Calculated properties

- GaN (gallium nitride) in P63mc, ordered alloy with Al substituting for 1 of 4 Ga atoms, WZ, Ga3AlN4 cell, P3m1, net charge 0, full Al (0001) planes, pure shear on the (10-10)[-12-10] slip system, other σij relaxed: r²SCAN volume strain εV under 21% applied shear strain -1.4 %, volume strain εV under 24.5% applied shear strain -2.1 %, volume strain εV under 28% applied shear strain -3.0 %, volume strain εV under 29.8% applied shear strain -3.5 %, volume strain εV under 31.5% applied shear strain -4.1 %
- amorphous oxide with a metal composition of In:Ga:Zn = 1:3:6, H atom (of a hydroxyl; nearest O at 0.966 and 2.34 Å; its O has Ga at 1.93 Å (which has 5 O), Zn at 1.93 Å (4 O)) at interstitial H (charge -1; as a hydroxyl; nearest metals Zn at 2.4 Å, Ga at 2.4 Å, Zn at 2.6 Å, Ga at 2.9 Å and Zn at 3.2 Å): LAK on r2SCAN geometries (remark: such values missed their lab check, which had only other elements; a learned potential made the glass; it may ionize in a larger cell; metals trap two of the electrons, and in HSE06 such forms are almost never as stable as charge +1) ²H NMR quadrupolar coupling parameter C_Q 0.296 MHz, quadrupolar asymmetry parameter ηQ 0.08
- surface reaction HF_ads + O_ads → OH_ads + F_ads on Rh(211): harmonic transition-state theory on r2SCAN+rVV10//rev-vdW-DF2 (remark: the same calculation in rev-vdW-DF2 missed its lab check on barriers; the slab's lower magnetic state isn't used) lg(k_rev/s⁻¹) at 300 °C, site-normalised, unit coverages 5.8
- gaseous Mo(MeCp)(CO), name: carbonyl(methylcyclopentadienyl)molybdenum: binary-encounter-Bethe (BEB) theory on Hartree-Fock orbitals with an ωB97M-V threshold (remark: not checked against measurements; Hartree-Fock's electronic state may differ from DFT's; a ground state's spin is unsure) total electron ionization cross section at 50 eV 20.8 Å², total electron ionization cross section at 70 eV 21.9 Å², total electron ionization cross section at 100 eV 21.4 Å², total electron ionization cross section at 200 eV 17.1 Å², total electron ionization cross section at 500 eV 10.1 Å², total electron ionization cross section at 1000 eV 6.14 Å²
- H2* dissociation to 2 H* on N(CH3)2/Mo(110) at a coverage of 2.7 N(CH3)2/nm², simulation cell of 1.12 nm² in the surface plane: harmonic transition-state theory on RPBE//rev-vdW-DF2 lg(k_rev/s⁻¹) at 300 °C, site-normalised, unit coverages 4.2, log10 of the reactive sticking probability at 300 °C, assuming no blocking by the layer -0.3
- paired Al_Hf and V_O at the 180° DW on (010) in o-HfO2 (Pca2_1), defect complex of charge +1 at (0, 0, 0) and (-0.25, -0.25, -0.25) in the paraelectric parent cell, 3-coordinated O site, one per 53 Å² of wall, tetragonal pattern unreversed, polar layers unshifted, oxygen staying within its cation tetrahedron as the wall advances: LDA on r2SCAN+rVV10 geometries (remark: not checked against measurements; the defect partly reverses its neighbours; the wall slides freely from some places; only estimated from the clean wall's barrier; uncorrected for its images' field, which can attract the wall) overall energy barrier for the domain wall to pass the defect, easier direction 1.192 eV, overall migration barrier of the domain wall past the defect in the harder direction 1.936 eV
- gaseous RuI2⁻, quartet, anion of: ruthenium diiodide: ωB97X-D3(BJ) vibrational wavenumber in the harmonic approximation (mode 1 out of 4, lowest first) 44 cm⁻¹, vibrational wavenumber in the harmonic approximation (mode 2 out of 4, lowest first) 44 cm⁻¹, vibrational wavenumber in the harmonic approximation (mode 3 out of 4, lowest first) 138 cm⁻¹, vibrational wavenumber in the harmonic approximation (mode 4 out of 4, lowest first) 240 cm⁻¹
- gas-phase dissociative electron attachment e⁻ + AlH2(tBu) → AlH2⁻ + tBu: B2GP-PLYP-D3(BJ)//ωB97X-D3(BJ) (remark: not checked against measurements) thermochemical reaction threshold ΔE(0 K) 1.93 eV